Calculated properties

When the aqueous cleavage of the Si-C bond of Si(OH)2-CH2 in the ring Si(OH)2CH2(SiH2CH2) (a cluster model of SiC or SiCO) by water (3 further explicit waters, in pure water, an alternative to the lowest path found, associative path) is calculated with ωB97M-V/SMD//B3LYP-D4 (remark: this method missed its lab check), the effective activation Gibbs energy at 25 °C (maximum rise above the lowest preceding minimum, reactants included) is 126.9 kJ/mol. We ran DLPNO-CCSD(T)/CBS//B3LYP-D4 plus ωB97M-V/SMD solvation on aqueous-phase Si–F bond cleavage by H2O in a Si(SiH3)3–F cluster representing silicon after halogen etching (2 additional explicit water molecules, pure water, associative mechanism) (remark: this method missed its lab check) and found that its effective activation Gibbs energy at 25 °C (maximum rise above the lowest preceding minimum, reactants included) is 100.1 kJ/mol and its log10 of the Eyring rate constant per bond (s⁻¹) in pure water at 25 °C is -4.8. We ran DLPNO-CCSD(T)/CBS//B3LYP-D4 plus ωB97M-V/SMD solvation on hydrolysis of the Si–N bond in the silicon nitride cluster model SiF3-N(SiH3)2 by water in aqueous solution (2 additional explicit water molecules, pure water, associative mechanism) (remark: this method missed its lab check; ωB97M-V's Si-N barriers are far below those from measured etch rates) and found that its effective activation Gibbs energy at 25 °C (maximum rise above the lowest preceding minimum, reactants included) is 55.3 kJ/mol and its log10 of the Eyring rate constant per bond (s⁻¹) in pure water at 25 °C is 3.1. When the cleavage of the Sc–N bond by aqueous F⁻ in the ScCl2(H2O)-NHSc(OH)2(H2O) cluster model of ScN (pathway with the entering group first bound to the metal, at 1 M etchant with 3 more explicit waters) is calculated with PBE0-D3(BJ)/SMD//B3LYP-D4 (remark: this method missed its lab check; the metal has fewer neighbors than in many solids, so may react far more easily than its film; the metal may hold too few waters; ωB97M-V's barriers on metals are below measured ones; forms with a further bridge, which can be much lower, were left out), the effective activation Gibbs energy at 25 °C (maximum rise above the lowest preceding minimum, reactants included) is 54.9 kJ/mol and the log10 of the Eyring rate constant per bond (s⁻¹) at 25 °C and 1 M etchant is 3.2. When oxidation of the Si-Si bond of Si(SiH3)3-SiH3 (Si cluster model) by H2O2(aq) with F⁻(aq) (3 explicit H2O added, c(etchant) = 1 mol/L, etchant parts already associated, alternative path other than the lowest, multistep oxidation) is calculated with LC-ωPBE-D3(BJ)/SMD//B3LYP-D4 (remark: this method missed its lab check), the effective activation Gibbs energy at 25 °C (maximum rise above the lowest preceding minimum, reactants included) is 123.7 kJ/mol. We ran ωB97M-V/C-PCM//B3LYP-D4 on aqueous-phase HF2⁻-induced scission of the phosphorus–oxygen bond in PO(OH)2-OPO(OH)2 (a cluster representing phosphorus-doped silica glass) (3 additional explicit water molecules, 1 M etchant, associative mechanism) (remark: this method missed its lab check) and found that its effective activation Gibbs energy at 25 °C (maximum rise above the lowest preceding minimum, reactants included) is 88.6 kJ/mol and its log10 of the Eyring rate constant per bond (s⁻¹) at 25 °C and 1 M etchant is -2.7. We ran r²SCAN-D4/SMD//B3LYP-D4 on the breaking of the Ge-O bond in a cluster model of GeO2, Ge(OH)3-OGe(OH)3, on reaction with H3PO4 in the aqueous phase (1 additional explicit water molecule(s), 1 M etchant, competing associative route other than the lowest path found) (remark: this method missed its lab check) and found that its effective activation Gibbs energy at 25 °C (maximum rise above the lowest preceding minimum, reactants included) is 37.7 kJ/mol. When the breaking of the Hf-O bond in a cluster model of HfO2, Hf(OH)2F-OHf(OH)3, on reaction with H3PO4 in the aqueous phase (1 M etchant, 3 extra explicit solvent waters, competing path to the lowest found, bond from metal to incoming group forms first) is calculated with ωB97M-V/C-PCM//B3LYP-D4 (remark: this method missed its lab check; the metal has fewer neighbors than in many solids, so may react far more easily than its film; the metal may hold too few waters; ωB97M-V's barriers on metals are below measured ones; forms with a further bridge, which can be much lower, were left out), the effective activation Gibbs energy at 25 °C (maximum rise above the lowest preceding minimum, reactants included) is 78.8 kJ/mol. We ran ωB97M-V/C-PCM//B3LYP-D4 on Si-Si bond cleavage in Si(OH)3-SiH(SiH3)2 (a cluster model of silicon) by F⁻ in aqueous solution (3 additional explicit water molecules, 1 M etchant, associative mechanism) (remark: this method missed its lab check) and found that its effective activation Gibbs energy at 25 °C (maximum rise above the lowest preceding minimum, reactants included) is 35.0 kJ/mol and its log10 of the Eyring rate constant per bond (s⁻¹) at 25 °C and 1 M etchant is 6.7. We ran PBE0-D3(BJ)/SMD//B3LYP-D4 on the aqueous cleavage of the Si-O bond of SiF-O at a corner of the prism Si6O9, on the edge between its two triangles, whose other corners bear H (a cluster model of SiO2) by F⁻ (3 extra explicit H2O, [etchant] = 1 M, associative alternative to the lowest pathway found) (remark: this method missed its lab check) and found that its effective activation Gibbs energy at 25 °C (maximum rise above the lowest preceding minimum, reactants included) is 61.8 kJ/mol. We ran ωB97M-V/C-PCM//B3LYP-D4 on the wet-etch step in which aqueous HF2⁻ breaks the Si-Ge bond of the SiGe cluster model Si(OH)3-Ge(GeH3)3 (3 additional explicit water molecules, 1 M etchant, associative mechanism) (remark: this method missed its lab check; ωB97M-V's barriers for Ge and SiGe are far above those from measured etch rates) and found that its effective activation Gibbs energy at 25 °C (maximum rise above the lowest preceding minimum, reactants included) is 50.3 kJ/mol and its log10 of the Eyring rate constant per bond (s⁻¹) at 25 °C and 1 M etchant is 4.0. When the aqueous oxidation of the Si-P bond of SiH2(OH)-PH2 (a cluster model of phosphorus-doped silicon) by ClO⁻ (3 further explicit waters, etchant at 1 mol/L, an alternative to the lowest path found, one-step oxidation) is calculated with PBE0-D3(BJ)/SMD//B3LYP-D4 (remark: this method missed its lab check; only the oxidant's O transfer was searched, and its Cl transfer may be much faster), the effective activation Gibbs energy at 25 °C (maximum rise above the lowest preceding minimum, reactants included) is 45.8 kJ/mol. We ran r²SCAN-D4/SMD//B3LYP-D4 on the reaction in which HF, acting with the H3O⁺ cation, splits the Hf–O bond of HfF3–OSi(OH)3 (a cluster model of hafnium silicate) in water (3 additional explicit water molecules, 1 M preassociated etchant, incoming ligand binds to the metal first) (remark: this method missed its lab check; B3LYP-D4 and ωB97M-V disagree, so the saddle may be misplaced; the metal has fewer neighbors than in many solids, so may react far more easily than its film; the metal may hold too few waters; ωB97M-V's barriers on metals are below measured ones; forms with a further bridge, which can be much lower, were left out) and found that its effective activation Gibbs energy at 25 °C (maximum rise above the lowest preceding minimum, reactants included) is 32.7 kJ/mol and its common logarithm of the transition-state theory (TST) rate per bond per second with 1 molar pre-associated etchant at 25 °C is 7.1. When the reaction in which H2SO5 oxidises the Ge–Ge bond of the germanium model fragment GeH2(OH)-GeH3 in an aqueous medium (nonconcerted oxidation, 3 additional explicit H₂O, 1 M preformed etchant complex) is calculated with ωB97M-V/SMD//B3LYP-D4 (remark: this method missed its lab check; B3LYP-D4 and ωB97M-V disagree, so the saddle may be misplaced; probably too high, as this functional overestimates saddles with a long O-O bond; ωB97M-V's barriers for Ge and SiGe are far above those from measured etch rates), the effective activation Gibbs energy at 25 °C (maximum rise above the lowest preceding minimum, reactants included) is 116.3 kJ/mol and the common logarithm of the transition-state theory (TST) rate per bond per second with 1 molar pre-associated etchant at 25 °C is -7.6. We ran PBE0-D3(BJ)/SMD//B3LYP-D4 on the aqueous cleavage of the Si-Sb bond of SiH2(OH)-SbH2 (a cluster model of antimony-doped silicon) by water (helped by NH3) (3 further explicit waters, etchant at 1 mol/L, an alternative to the lowest path found, direct path with no adduct) (remark: this method missed its lab check) and found that its effective activation Gibbs energy at 25 °C (maximum rise above the lowest preceding minimum, reactants included) is 59.7 kJ/mol. We ran DLPNO-CCSD(T)/CBS//B3LYP-D4 plus ωB97M-V/SMD solvation on the reaction in water of the OH⁻ anion with the silicon nitride model compound SiF3-NHSiH3 to break the Si–N bond (2 additional explicit water molecules, 1 M etchant, associative mechanism) (remark: this method missed its lab check; ωB97M-V's Si-N barriers are far below those from measured etch rates) and found that its effective activation Gibbs energy at 25 °C (maximum rise above the lowest preceding minimum, reactants included) is 64.4 kJ/mol and its log10 of the Eyring rate constant per bond (s⁻¹) at 25 °C and 1 M etchant is 1.5. When the aqueous cleavage of the Y-O bond of Y(OH)2(H2O)-OY(OH)2(H2O) (a cluster model of Y2O3) by acid hydrolysis with H3O⁺ (3 further explicit waters, etchant at 1 mol/L, hydrolysis) is calculated with PBE0-D3(BJ)/SMD//B3LYP-D4 (remark: this method missed its lab check; the metal has fewer neighbors than in many solids, so may react far more easily than its film; the metal may hold too few waters; ωB97M-V's barriers on metals are below measured ones; forms with a further bridge, which can be much lower, were left out), the effective activation Gibbs energy at 25 °C (maximum rise above the lowest preceding minimum, reactants included) is 31.1 kJ/mol and the log10 of the Eyring rate constant per bond (s⁻¹) at 25 °C and 1 M etchant is 7.3. When the aqueous cleavage of the Si-O bond of Si(OH)3-OH by acid hydrolysis with H3O⁺ (1 further explicit water, etchant at 1 mol/L, associative path) is calculated with ωB97M-V/C-PCM//B3LYP-D4 (remark: this method missed its lab check; with so few waters the barrier may be far off), the effective activation Gibbs energy at 25 °C (maximum rise above the lowest preceding minimum, reactants included) is 48.5 kJ/mol and the log10 of the Eyring rate constant per bond (s⁻¹) at 25 °C and 1 M etchant is 4.3. We ran LC-ωPBE-D3(BJ)/SMD//B3LYP-D4 on the cleavage of the Si–O bond by aqueous F⁻ in the Si(OH)2F-OSi(OH)3 cluster model of SiO2 (6 additional explicit water molecules, 1 M etchant, associative mechanism) (remark: this method missed its lab check) and found that its effective activation Gibbs energy at 25 °C (maximum rise above the lowest preceding minimum, reactants included) is 63.1 kJ/mol and its log10 of the Eyring rate constant per bond (s⁻¹) at 25 °C and 1 M etchant is 1.7. We ran DLPNO-CCSD(T)/CBS//B3LYP-D4 plus ωB97M-V/SMD solvation on Si-Cl bond cleavage in Si(SiH3)3-Cl (cluster model of halogen-etched Si) by aqueous HF2⁻ (1 explicit waters beyond the reactants, c(etchant) = 1 mol/L, associative) (remark: this method missed its lab check; with so few waters the barrier may be far off) and found that its effective activation Gibbs energy at 25 °C (maximum rise above the lowest preceding minimum, reactants included) is 22.7 kJ/mol and its log10 of the Eyring rate constant per bond (s⁻¹) at 25 °C and 1 M etchant is 8.8. We ran ωB97M-V/SMD//B3LYP-D4 on the aqueous oxidation of the Ge-Ge bond of GeH2-Ge on an edge of a ten-atom cage cut from germanium and capped with H, as on a (100) face (a cluster model of germanium) by H2O2 (microsolvated by 3 additional waters, 1 mol/L etchant, concerted oxidation) (remark: this method missed its lab check; B3LYP-D4 and ωB97M-V disagree, so the saddle may be misplaced; probably too high, as this functional overestimates saddles with a long O-O bond; ωB97M-V's barriers for Ge and SiGe are far above those from measured etch rates) and found that its effective activation Gibbs energy at 25 °C (maximum rise above the lowest preceding minimum, reactants included) is 172.7 kJ/mol, its log10 of the Eyring rate constant per bond (s⁻¹) at 25 °C and 1 M etchant is -17.5 and its per-bond log_10(k_TST/L mol⁻¹ s⁻¹) at 25 °C in the dilute limit is -17.5. We ran r²SCAN-D4/SMD//B3LYP-D4 on the wet-etch step in which aqueous OH⁻ breaks the Si-Ge bond of the SiGe cluster model SiH2(GeH3)-GeH3 (1 further explicit water, etchant at 1 mol/L, an alternative to the lowest path found, direct path with no adduct) (remark: this method missed its lab check; with so few waters the barrier may be far off; ωB97M-V's barriers for Ge and SiGe are far above those from measured etch rates) and found that its effective activation Gibbs energy at 25 °C (maximum rise above the lowest preceding minimum, reactants included) is 41.1 kJ/mol. We ran ωB97M-V/C-PCM//B3LYP-D4 on the aqueous cleavage of the Mo-O bond of MoO2(OH)-OMoO2OH (a cluster model of MoO3) by H3PO4 (no further explicit waters, etchant at 1 mol/L, a path on which the metal first binds the new group) (remark: this method missed its lab check; the metal has fewer neighbors than in many solids, so may react far more easily than its film; the metal may hold too few waters; ωB97M-V's barriers on metals are below measured ones; forms with a further bridge, which can be much lower, were left out) and found that its effective activation Gibbs energy at 25 °C (maximum rise above the lowest preceding minimum, reactants included) is 44.2 kJ/mol and its log10 of the Eyring rate constant per bond (s⁻¹) at 25 °C and 1 M etchant is 5.1. When aqueous Si–Si hydrolysis of the silicon model cluster SiF3–SiH2OH (3 additional explicit water molecules, pure water, associative pathway, not the lowest one found) is calculated with DLPNO-CCSD(T)/CBS//B3LYP-D4 plus ωB97M-V/SMD solvation (remark: this method missed its lab check), the effective activation Gibbs energy at 25 °C (maximum rise above the lowest preceding minimum, reactants included) is 100.4 kJ/mol.